First-principles data

Formula & Symmetry & System & Theory & Computed bandgap of the junction crystal including SOC [eV] \\
\hline
CsAg5S3 & Pmma & plane: (0 1 0), donors: 10, acceptors: 10, bias: 0.3, permittivity: 22.4 & HSE06 with spin-orbit coupling, on the junction's k-mesh & 0.86 \\
orthorhombic HfSnO$_{4}$ & Cmmm & - & HSE06 with spin-orbit coupling, on the junction's k-mesh & 4.12 \\
chalcopyrite CuAlSe$_{2}$ & I-42d & donors: 5, acceptors: 5, bias: 0.3, share: 33 & HSE06's form (at 33% exact exchange) with spin-orbit coupling, on the junction's k-mesh & 2.65 \\
cubic In$_{2}$Ge$_{2}$O$_{7}$ & - & - & HSE06 with spin-orbit coupling, on the junction's k-mesh & 3.09 \\
hexagonal AcN & P6$_{3}$mc & donors: 5, acceptors: 5, bias: 0.97 & HSE06 with spin-orbit coupling, on the junction's k-mesh & 0.83 \\
defect chalcopyrite ZnGa2Se4 & I-4 & - & HSE06 with spin-orbit coupling, on the junction's k-mesh & 2.42 \\
rhombohedral Ag$_{3}$Mg$_{2}$SbO$_{6}$ & R-3c & plane: (0 0 1), donors: 10, acceptors: 10, bias: 0.3, permittivity: 2 & HSE06 with spin-orbit coupling, on the junction's k-mesh & 2.35 \\
orthorhombic PbMg$_{2}$GeN$_{4}$ & Pmn2$_{1}$ & - & HSE06 with spin-orbit coupling, on the junction's k-mesh & 1.81 \\
rhombohedral Hg$_{3}$In$_{2}$Se$_{6}$ & R3 & - & HSE06 with spin-orbit coupling, on the junction's k-mesh & 0.82 \\
hexagonal LiCl & P6$_{3}$mc & - & HSE06 with spin-orbit coupling, on the junction's k-mesh & 7.32 \\
wurtzite GaN & P6$_{3}$mc & - & HSE06 with spin-orbit coupling, on the junction's k-mesh & 3.19 \\
triclinic Cs$_{2}$SnO$_{2}$ & P-1 & - & HSE06 with spin-orbit coupling, on the junction's k-mesh & 2.30 \\
rorisite (CaClF) & - & - & HSE06 with spin-orbit coupling, on the junction's k-mesh & 7.25 \\
AgGaO2 & Pna21 & - & HSE06 with spin-orbit coupling, on the junction's k-mesh & 1.77 \\
SiO2 & I-42d & - & HSE06 with spin-orbit coupling, on the junction's k-mesh & 7.71 \\
Mg2SnSiN4 & Pmn21 & - & HSE06 with spin-orbit coupling, on the junction's k-mesh & 3.06 \\